As on Se's site in free-standing monolayer GaSe
functional: dielectric-dependent range-separated hybrid r²SCAN
most stable charge state for EF at midgap: -1 e
most positive stable charge state: 1 e
lower end of the range of stable charges: -1 e

an adatom of K on free-standing monolayer 1T-SnSe2
functional: r²SCAN+rVV10
most stable charge state for EF at midgap: 1 e